Simulation summary

compound, space group, system, functional, result
NbFe2, No. 227, -, DFT-PBEsol, density of states within about 0.4 eV of the Fermi level 1.338 states/eV per atom; spin polarisation near the Fermi level -4.14 %; largest spin moment on one atom 1.004 μB
Sc2Pt9Bi, No. 123, "point defect Pd_Pt (site 3 of 4), 1 in 18", DFT-HSE06, density of states within about 0.4 eV of the Fermi level 0.388 states/eV per atom
A15 Ta3Sn, -, "vanadium replacing Sn, 1 in 8", DFT-PBEsol, density of states within about 0.4 eV of the Fermi level 0.937 states/eV per atom
TiCoNi6, P4/mmm, -, GAM, density of states within about 0.4 eV of the Fermi level 1.074 states/eV per atom; spin polarisation near the Fermi level -71.58 %; largest spin moment on one atom 2.100 μB